Crystal, Case, Functional, Remark, Domain wall formation energy (< 0 when stripe domains are lower in energy) [meV/Å], Polar displacement ratio u_max/u_0 (peak between walls over uniform layer)
an uncharged 180° domain wall in an SnS-type monolayer of SnS, "at +4% strain along the armchair axis with the other axis held, started between two rows, two walls per 6 cells", DFT (PBEsol), "not checked against measurements; the wall may be at a saddle, and functionals differ widely", 21.96, 0.63
uncharged 180° domain wall in an NbOI2-type monolayer of NbOI2, "at +4% strain along the metal-oxygen chain axis with the other axis held, started between two pairs of chains, two walls per 2 cells", DFT-LDA, "not checked against measurements; the wall may be at a saddle, and functionals differ widely", 0.41, 0.99